{"compound": "monoclinic ordered BaZn0.5Cd0.5OSe", "space_group": "No. 6", "method": "PBE", "remark": "doubtful: the cell and its end members may not have kept one structure", "energy of mixing from BaZnOSe and BaCdOSe in the Pm structure [meV/atom]": 9.782}